DFT results

C3H12GaN (R3m) (at 8 GPa) was studied in HSEsol, where its calculated smallest direct gap equals 6.647 eV.

Within GW (G₀W₀@PBE), CaC2 (I4/mmm) (at 4 GPa) is found to have a calculated smallest direct gap of 3.907 eV.

Within sX-LDA, C23H11F5O2S2 (P-1) (at a pressure of 1.5 GPa) is found to have a calculated smallest direct gap of 1.700 eV.

Cd2Al2SiGeO8F2 (C2) (-1.6% uniaxial strain along [010]) was studied in DSH, where its calculated smallest direct gap equals 6.305 eV.

Within mBJ, Cd4SSe2Te (Pmm2) (at a pressure of 2 GPa) is found to have a calculated smallest direct gap of 1.674 eV.

As measured, unstrained WS2 (P63/mmc) has a smallest direct gap of 2.0 eV (300 K, A exciton transition energy, exciton binding not added). Within vdW-DF-cx, WS2 (P-6m2) (+1.5% biaxial strain in the (0001) plane) is found to have a calculated smallest direct gap of 1.700 eV.

Within DFT (PBEsol), CdLi2Te2 (P21/m) (at a pressure of 0.5 GPa) is found to have a calculated smallest direct gap of 1.066 eV.

A 2D sheet of GeO was studied in HSE06 hybrid DFT, where its calculated smallest direct gap equals 3.367 eV.